First-principles data

With ωB97M-V//r2SCAN+rVV10, we obtain for the etch reaction SnO2(s) + 4 CH3COOH(g) → Sn(CH3COO)4(g) + 2 H2O(g) of bulk SnO2 (P42/mnm) (remark: only r2SCAN+rVV10 has a lab check's verdict) an overall energy of reaction per atom etched of 0.39 eV.

Calculations on the reaction Al* + 3 HCl(g) + 2 CO(g) → Al vacancy holding 3 H + AlCl3(CO)2(g) at a top Al atom (originally bonded to 3 O) on Al2O3(0001) (α phase, bare surface) (1.37 nm² surface cell) with HSE06-D3(BJ)//r2SCAN+rVV10 (remark: not checked against measurements; the last uptake includes an O atom's return to its site) yield an overall energy of reaction per atom etched of -2.11 eV.

With rev-vdW-DF2//r2SCAN+rVV10, we obtain for the reaction Co* + 4 CO(g) → Co(CO)4(g) at the added Co atom (originally bonded to 3 Co) on adatom on Co(0001) (1.31 nm² surface cell) (remark: not checked against measurements) an overall energy of reaction per atom etched of -3.37 eV.

Calculations on the reaction Zr* + 4 F* + Ga(NMe2)3(g) → ZrF3(NMe2)(g) + GaF(NMe2)2(g) at the added Zr atom (originally bonded to 6 F) on β-ZrF4(100) with one added ZrF4 unit (1.54 nm² surface cell) with rev-vdW-DF2//r2SCAN+rVV10 (remark: r2SCAN+rVV10 missed its lab check on which materials etch) yield an overall energy of reaction per atom etched of 1.73 eV.

Calculations on the etch reaction SnF4(s) + Hhfac(g) → SnF3(hfac)(g) + HF(g) of bulk crystalline SnF4 (I4/mmm) with rev-vdW-DF2//r2SCAN+rVV10 (remark: only r2SCAN+rVV10 has a lab check's verdict) yield an overall energy of reaction per atom etched of 1.38 eV.

Calculations on the reaction Hf* + 4 F* + 2 PMe3(g) → Hf vacancy + HfF4(PMe3)2(g) at a top Hf atom (originally bonded to 5 F and 1 O) on am-HfO2 with 6.7 F per nm² of surface (1.19 nm² surface cell) with r2SCAN+rVV10 (remark: not checked against measurements; one patch of a glass that a learned potential made; the surface is metastable, as it has a lower form) yield an overall energy of reaction per atom etched of 2.54 eV.

Calculations on the etch reaction MgCl2(s) + HI(g) → MgClI(g) + HCl(g) of bulk crystalline MgCl2 (R-3m) with HSE06-D3(BJ)//r2SCAN+rVV10 (remark: only r2SCAN+rVV10 has a lab check's verdict) yield an overall energy of reaction per atom etched of 2.67 eV.

Calculations on the etch reaction ScF3(s) + 2 CO(g) → ScF3(CO)2(g) of bulk crystalline ScF3 (Pm-3m) with rev-vdW-DF2//r2SCAN+rVV10 (remark: only r2SCAN+rVV10 has a lab check's verdict) yield an overall energy of reaction per atom etched of 2.24 eV.

With HSE06-D3(BJ)//r2SCAN+rVV10, we obtain for the reaction Ga* + 3 F* + H(Me2amd)(g) → Ga vacancy + GaF2(Me2amd)(g) + HF(g) (Me2amd = N,N'-dimethylacetamidinate) at a top Ga atom (originally bonded to 5 F) on 5-fold site on the GaF3(01-12) surface (2.01 nm² surface cell) (remark: r2SCAN+rVV10 missed its lab check on which materials etch) an overall energy of reaction per atom etched of 3.46 eV.

With RPBE//r2SCAN+rVV10, we obtain for the reaction La* + 3 F* + H(Me2amd)(g) → La vacancy + LaF2(Me2amd)(g) + HF(g) (Me2amd = N,N'-dimethylacetamidinate) at a top La atom (originally bonded to 9 F) on LaF3 (0001) surface (1.33 nm² surface cell) (remark: r2SCAN+rVV10 missed its lab check on which materials etch) an overall energy of reaction per atom etched of 3.59 eV.

Calculations on the reaction Zn* + 2 CH3SH(g) → Zn vacancy holding 2 H + Zn(SCH3)2(g) at a top Zn atom (originally bonded to 3 O) on unmodified (10-10) surface of B4-type (wurtzite) ZnO (1.34 nm² surface cell) with RPBE//r2SCAN+rVV10 (remark: r2SCAN+rVV10 missed its lab check on which materials etch) yield an overall energy of reaction per atom etched of -0.74 eV.

With rev-vdW-DF2//r2SCAN+rVV10, we obtain for the reaction Ni* + 2 Cl* + dmpe(g) → Ni vacancy + NiCl2(dmpe)(g) (dmpe = 1,2-bis(dimethylphosphino)ethane) at a top Ni atom (originally bonded to 5 Cl) on NiCl2 (10-14) surface (1.44 nm² surface cell) (remark: not checked against measurements; another spin state is close in energy) an overall energy of reaction per atom etched of -0.52 eV.

With RPBE//r2SCAN+rVV10, we obtain for the reaction Hf* + 4 Hhfac(g) → Hf vacancy holding 4 H + Hf(hfac)4(g) at a top Hf atom (originally bonded to 6 O) on bare m-HfO2(-111) surface (1.31 nm² surface cell) (remark: r2SCAN+rVV10 missed its lab check on which materials etch) an overall energy of reaction per atom etched of -1.43 eV.

With rev-vdW-DF2//r2SCAN+rVV10, we obtain for the reaction Y* + 3 F* + Hhfac(g) → Y vacancy + YF2(hfac)(g) + HF(g) at a top Y atom (originally bonded to 3 O and 3 F) on F-covered bixbyite Y2O3(111) with 3.1 F atoms per nm² (1.94 nm² surface cell) (remark: r2SCAN+rVV10 missed its lab check on which materials etch) an overall energy of reaction per atom etched of 7.14 eV.

Calculations on the reaction Hf* + 4 F* + 3 C2H6(g) → Hf vacancy + HfF(C2H5)3(g) + 3 HF(g) at a top Hf atom (originally bonded to 6 F) on HfF4 (100) surface (1.52 nm² surface cell) with ωB97M-V//r2SCAN+rVV10 (remark: r2SCAN+rVV10 missed its lab check on which materials etch) yield an overall energy of reaction per atom etched of 11.00 eV.

With RPBE//r2SCAN+rVV10, we obtain for the etch reaction SrF2(s) + H2(g) → SrHF(g) + HF(g) of bulk crystalline SrF2 (Fm-3m) (remark: only r2SCAN+rVV10 has a lab check's verdict) an overall energy of reaction per atom etched of 5.43 eV.